Simulation summary

| crystal | symmetry | system | method | ionization potential [eV] |
|---|---|---|---|---|
| Sr6Ga2O8(NH2)F | C2 | (100) surface | r2SCAN | 3.79 |